First-principles data

At the BLYP level, a (10-10)-oriented Y₄AuCu₂Zn surface (No. 166) (d_slab = 7.1 Å) (remark: doubtful: it includes the strain energy of another functional's geometry) shows a γ_surf of 1.1 J/m^2. At the r²SCAN level, a (11-20)-oriented MAX-phase Ti₂GaC surface (d_slab = 4.6 Å) shows a γ_surf of 2.5 J/m^2. According to HSE06, the (110) surface of Mg4Ag5Bi (P4/mmm) (4.8 Å film) (remark: doubtful: it includes the strain energy of another functional's geometry) has a γ_surf of 0.7 J/m^2. According to HSE06, a (1 1 0)-oriented Ba₂SrCa surface (No. 216) (d_slab = 16.6 Å) (remark: doubtful: it includes the strain energy of another functional's geometry) has a γ_surf of 0.4 J/m^2. According to PET-OMat-S (machine-learned potential), the (101) surface of CrCo5Ga4 (P4/mmm) (8.3 Å film) has a γ_surf of 2.2 J/m^2. At the r²SCAN level, the (11-20) surface of Al5P2Sb3 (R3m) (8.3 Å film) shows a γ_surf of 0.6 J/m^2. According to r²SCAN, a (0 0 1)-oriented YTiF₆ surface (No. 225) (d_slab = 4.1 Å) (remark: doubtful: the reference from which the result counts may be unsound) has a γ_surf of 0.6 J/m^2. At the HSE06 level, a (1 0 0)-oriented NbW₂ surface (No. 65) (d_slab = 8.0 Å) (remark: doubtful: it includes the strain energy of another functional's geometry) shows a γ_surf of 3.9 J/m^2. At the PET-MAD-S 1.6 (machine-learned potential) level, a (11-20)-oriented CsGeSbBr₆ surface (No. 149) (d_slab = 10.8 Å) shows a γ_surf of 0.1 J/m^2. According to GGA-PBEsol, a (0 1 0)-oriented Nb₂C surface (No. 62) (d_slab = 9.2 Å) has a γ_surf of 3.3 J/m^2. According to HSE06, a (0 1 0)-oriented LiAuS₂ surface (No. 12) (d_slab = 12.4 Å) has a γ_surf of 0.8 J/m^2. According to GGA-PBEsol, a (1 0 0)-oriented Ir₃CuZn₄ surface (No. 139) (d_slab = 8.4 Å) has a γ_surf of 1.8 J/m^2. According to LAK, a (0 1 0)-oriented RuPdGeSi surface (No. 31) (d_slab = 11.3 Å) (remark: doubtful: it includes the strain energy of another functional's geometry) has a γ_surf of 1.7 J/m^2. According to PET-MAD-S 1.6 (machine-learned potential), a (0 0 1)-oriented MoAl₂ surface (No. 63) (d_slab = 7.3 Å) has a γ_surf of 2.3 J/m^2. According to HSE12, the (10-11) surface of Fe3Ga2 (R-3m) (10.1 Å film) (remark: doubtful: it includes the strain energy of another functional's geometry) has a γ_surf of 1.3 J/m^2. At the GGA-PBEsol level, a (1 0 0)-oriented SrCo₂N₂ surface (No. 140) (d_slab = 6.0 Å) shows a γ_surf of 2.1 J/m^2.